Computed values

Crystal & Symmetry & Method & Remark & Result \\
\hline
Cs$_{2}$AgTcCl$_{6}$ & Fm-3m & r2SCAN+rVV10 & - & formation energy from the elements -1.53 eV atom⁻¹ \\
Pd$_{2}$P$_{2}$O$_{7}$ (palladium pyrophosphate) & C2/m & DFT-r2SCAN & - & energy relative to competing phases 26 meV per atom \\
CsInGe$_{2}$Te$_{6}$ & P1 & r2SCAN+rVV10 & - & mass density 5.25 g/cm³; energy relative to competing phases -9 meV per atom; crystal binding energy relative to isolated atoms 3.07 eV atom⁻¹ \\
LaIr2Ge2 & I4/mmm & DFT-r2SCAN & - & smallest principal value of the plasma frequency tensor 3.12 eV; intraband plasma frequency maximised over crystal directions 5.59 eV; v$_{F}$ (rms) 6.39 10⁵ m/s; ρλ figure of merit 19.1 10⁻¹⁶ Ω m²; ρ × λ (best axis) 10.8 10⁻¹⁶ Ω m²; ρλ along the worst axis 30.7 10⁻¹⁶ Ω m² \\
CsAgMnO3 & P21/m & r2SCAN+U & - & atomic volume 17.1 A^3/atom \\
Ca3Tm2S5 & R-3m & DFT-PBE & - & atomic volume 21.7 A^3/atom \\
Mn$_{3}$Pb$_{2}$ & Ibam & DFT-r2SCAN & the magnetic order is undecided & max. atomic moment 4.08 μ_B; magnetization 0.00 T; unsigned degree of spin polarisation at E$_{F}$ 0.0 %; energy change from FM to the most stable non-FM ordering -73 meV per magnetic atom \\
Ag2S3 & Cmcm & DFT-HSE06 & - & calculated VBM–CBM gap 1.00 eV \\